Calculated properties

| formula | symmetry | case | functional | remark | result | experiment |
|---|---|---|---|---|---|---|
| Mg2Zn3O5 | R3m | - | PBEsol+D3(BJ) | - | orientationally averaged effective hole mass (harmonic average) 0.774 m₀ | - |
| Hf2Zr4Ni3Pt3Ge6 | P-4m2 | [100]–[001] shear strain: +2.25% | PBEsol | - | orientationally averaged effective hole mass (harmonic average) 0.483 m₀; ΔE vs. the undeformed cell 2.331 meV atom⁻¹; shear stress 1.864 GPa | - |
| Cd3Be3SSe5 | P3m1 | -4.5% biaxial strain in the (0001) plane, other dimensions held | PBEsol+D3 | - | orientationally averaged effective hole mass (harmonic average) 0.376 m₀ | - |
| Na2CO3 | C2/m | +3% biaxial strain in the (010) plane | PBE+D3(BJ) | doubtful | orientationally averaged effective hole mass (harmonic average) 3.007 m₀ | - |
| PbSi3C4 | Cm | fixed SnSi3C4 cell | PW91 | - | orientationally averaged effective hole mass (harmonic average) 0.688 m₀ | - |
| In3GaSe3S | P3m1 | pressurized to 2 GPa | PBEsol+D3 | - | orientationally averaged effective hole mass (harmonic average) 0.131 m₀ | - |
| cubic cadmium sulphide | F-43m | +1.5% equibiaxial strain in (110), other strain components zero | GLLB-SC | - | orientationally averaged effective hole mass (harmonic average) 0.384 m₀ | unstrained CdS (wurtzite, P63mc): hole mass 0.8 m_e |
| TiSi2GeO8 | P-1 | pressurized to 8 GPa | r²SCAN | - | orientationally averaged effective hole mass (harmonic average) 1.433 m₀ | - |
| Hf3ZrO8 | P-1 | - | WC | doubtful | orientationally averaged effective hole mass (harmonic average) 1.224 m₀ | - |
| aluminium tantalate | Cmc21 | [001]–[010] shear strain: +6.75% | r²SCAN | doubtful | orientationally averaged effective hole mass (harmonic average) 1.383 m₀ | - |
| ZnCr2O2Se2 | Cm | magnetic ordering: ferromagnetic | PBEsol | doubtful: the gap is so narrow that the bands may be inverted | orientationally averaged effective hole mass (harmonic average) 1.555 m₀ | - |
| Mg2Zn2Si4P3N5 | P1 | -2% uniaxial strain along [100] | PBE | - | orientationally averaged effective hole mass (harmonic average) 1.391 m₀; ΔE vs. the undeformed cell 4.175 meV atom⁻¹; uniaxial normal stress (compression negative) -4.772 GPa | - |
| CaZn3O4 | P3m1 | - | PBE | - | orientationally averaged effective hole mass (harmonic average) 1.004 m₀ | - |
| MgZn2O3 | P63mc | biaxial ε∥ = +2%, (10-10) plane | PBE | - | orientationally averaged effective hole mass (harmonic average) 0.931 m₀; ΔE vs. the undeformed cell 5.279 meV atom⁻¹; average in-plane stress (tensile positive) 3.561 GPa | - |
| HfO2 | Pca21 | - | PBE | - | orientationally averaged effective hole mass (harmonic average) 1.892 m₀ | - |
| LiHP2O6 | R32 | - | PBE+D3 | - | orientationally averaged effective hole mass (harmonic average) 3.065 m₀ | - |